At the r2SCAN meta-GGA level, SrLaN2 (space group C2/m) shows a Sr 4d projected DOS at the Fermi level (states/eV per Sr atom) of 0.13, a La 5d projected DOS at the Fermi level (states/eV per La atom) of 0.24, a La 4f projected DOS at the Fermi level (states/eV per La atom) of 0.041 and a N 2p projected DOS at the Fermi level (states/eV per N atom) of 0.11.

At the r2SCAN meta-GGA level, Y3InN2 (space group P63/mmc) shows an Y 4d projected DOS at the Fermi level (states/eV per Y atom) of 0.48, an In 5s projected DOS at the Fermi level (states/eV per In atom) of 0.043, an In 5p projected DOS at the Fermi level (states/eV per In atom) of 0.34 and a N 2p projected DOS at the Fermi level (states/eV per N atom) of 0.030.

According to r2SCAN meta-GGA, La2RuCu3Ga4 (space group P-4m2) has a La 5d projected DOS at the Fermi level (states/eV per La atom) of 0.79, a La 4f projected DOS at the Fermi level (states/eV per La atom) of 0.073, a Ru 4d projected DOS at the Fermi level (states/eV per Ru atom) of 0.81, a Cu 3d projected DOS at the Fermi level (states/eV per Cu atom) of 0.12, a Ga 4s projected DOS at the Fermi level (states/eV per Ga atom) of 0.041 and a Ga 4p projected DOS at the Fermi level (states/eV per Ga atom) of 0.41.

At the r2SCAN+rVV10 level, Ba2CuAu3Sb4 (space group P-4m2) shows a Ba 5d projected DOS at the Fermi level (states/eV per Ba atom) of 0.21, a Cu 3d projected DOS at the Fermi level (states/eV per Cu atom) of 0.14, an Au 5d projected DOS at the Fermi level (states/eV per Au atom) of 0.13, a Sb 5s projected DOS at the Fermi level (states/eV per Sb atom) of 0.034 and a Sb 5p projected DOS at the Fermi level (states/eV per Sb atom) of 0.49.

According to r2SCAN meta-GGA, Mo2Ni3Pt4 (space group C2/m) has a Mo 4d projected DOS at the Fermi level (states/eV per Mo atom) of 0.86, a Ni 3d projected DOS at the Fermi level (states/eV per Ni atom) of 0.57 and a Pt 5d projected DOS at the Fermi level (states/eV per Pt atom) of 0.32.

According to r2SCAN meta-GGA, NbW (space group Fd-3m) has a Nb 4d projected DOS at the Fermi level (states/eV per Nb atom) of 0.66 and a W 5d projected DOS at the Fermi level (states/eV per W atom) of 0.42.

According to r2SCAN meta-GGA, Na3Mn2TiSe6 (space group C2/m) has a Mn 3d projected DOS at the Fermi level (states/eV per Mn atom) of 0.39, a Ti 3d projected DOS at the Fermi level (states/eV per Ti atom) of 0.37 and a Se 4p projected DOS at the Fermi level (states/eV per Se atom) of 0.40.

At the r2SCAN meta-GGA level, LaAu (space group Pnma) shows a La 5d projected DOS at the Fermi level (states/eV per La atom) of 0.95, a La 4f projected DOS at the Fermi level (states/eV per La atom) of 0.12 and an Au 5d projected DOS at the Fermi level (states/eV per Au atom) of 0.050.

According to r2SCAN meta-GGA, CaIr2Ge4 (space group Pnma) has a Ca 3d projected DOS at the Fermi level (states/eV per Ca atom) of 0.17, an Ir 5d projected DOS at the Fermi level (states/eV per Ir atom) of 0.28, a Ge 4s projected DOS at the Fermi level (states/eV per Ge atom) of 0.045 and a Ge 4p projected DOS at the Fermi level (states/eV per Ge atom) of 0.22.

According to r2SCAN+rVV10, Y4BCl5 (space group C2/m) has an Y 4d projected DOS at the Fermi level (states/eV per Y atom) of 0.77, a B 2p projected DOS at the Fermi level (states/eV per B atom) of 0.085 and a Cl 3p projected DOS at the Fermi level (states/eV per Cl atom) of 0.036.

According to r2SCAN meta-GGA, TaNbW2B4 (space group Pmm2) has a Ta 5d projected DOS at the Fermi level (states/eV per Ta atom) of 0.53, a Nb 4d projected DOS at the Fermi level (states/eV per Nb atom) of 0.62, a W 5d projected DOS at the Fermi level (states/eV per W atom) of 0.58 and a B 2p projected DOS at the Fermi level (states/eV per B atom) of 0.090.

According to r2SCAN meta-GGA, Sr3RhSn2 (space group Pnma) has a Sr 4d projected DOS at the Fermi level (states/eV per Sr atom) of 0.30, a Rh 4d projected DOS at the Fermi level (states/eV per Rh atom) of 0.69, a Sn 5s projected DOS at the Fermi level (states/eV per Sn atom) of 0.012 and a Sn 5p projected DOS at the Fermi level (states/eV per Sn atom) of 0.68.

At the r2SCAN meta-GGA level, Nb2Ni3Ru3 (space group Pmmm) shows a Nb 4d projected DOS at the Fermi level (states/eV per Nb atom) of 0.32, a Ni 3d projected DOS at the Fermi level (states/eV per Ni atom) of 0.61 and a Ru 4d projected DOS at the Fermi level (states/eV per Ru atom) of 0.83.

According to r2SCAN meta-GGA, LaPd2SiP (space group I4mm) has a La 5d projected DOS at the Fermi level (states/eV per La atom) of 0.45, a La 4f projected DOS at the Fermi level (states/eV per La atom) of 0.083, a Pd 4d projected DOS at the Fermi level (states/eV per Pd atom) of 0.27, a Si 3p projected DOS at the Fermi level (states/eV per Si atom) of 0.42 and a P 3p projected DOS at the Fermi level (states/eV per P atom) of 0.18.

At the r2SCAN meta-GGA level, TiNi5Ge (space group P4/mmm) shows a Ti 3d projected DOS at the Fermi level (states/eV per Ti atom) of 0.15, a Ni 3d projected DOS at the Fermi level (states/eV per Ni atom) of 0.16, a Ge 4s projected DOS at the Fermi level (states/eV per Ge atom) of 0.037 and a Ge 4p projected DOS at the Fermi level (states/eV per Ge atom) of 0.22.

According to r2SCAN meta-GGA, Ag9Zn2Ga (space group P4/mmm) has an Ag 4d projected DOS at the Fermi level (states/eV per Ag atom) of 0.047, a Zn 3d projected DOS at the Fermi level (states/eV per Zn atom) of 0.004, a Ga 4s projected DOS at the Fermi level (states/eV per Ga atom) of 0.085 and a Ga 4p projected DOS at the Fermi level (states/eV per Ga atom) of 0.63.